DFT results

compound  space group  functional  result
ScNi2Zn2  C2/m  DFT (r2SCAN)  field gradient Vzz (Sc) 3.77 ×10²¹ V/m²; field gradient's asymmetry (Sc) 0.27; quadrupole coupling size (Sc) 20.1 MHz; highest NQR line (Sc) 4.27 MHz; field gradient Vzz (Ni) 1.61 ×10²¹ V/m²; field gradient's asymmetry (Ni) 0.35
tetragonal Hf4VZn3  P4/mmm, #123  DFT (r2SCAN)  field gradient Vzz (V) 2.65 ×10²¹ V/m²; field gradient's asymmetry (V) 0.00; quadrupole coupling size (V) 3.33 MHz; highest NQR line (V) 0.714 MHz
monoclinic Fe2La2NSi2  C2/m, #12  DFT (r2SCAN)  field gradient Vzz (La) -2.82 ×10²¹ V/m²; field gradient's asymmetry (La) 0.92; quadrupole coupling size (La) 14.0 MHz; highest NQR line (La) 2.73 MHz; field gradient Vzz (Fe) 1.01 ×10²¹ V/m²; field gradient's asymmetry (Fe) 0.98
monoclinic N6TaTh2V  P2_1/c, #14  DFT (r2SCAN)  field gradient Vzz (Th) -25.9 ×10²¹ V/m²; field gradient's asymmetry (Th) 0.76; quadrupole coupling size (Th) 1949 MHz; highest NQR line (Th) 536 MHz; field gradient Vzz (Ta) 7.33 ×10²¹ V/m²; field gradient's asymmetry (Ta) 0.71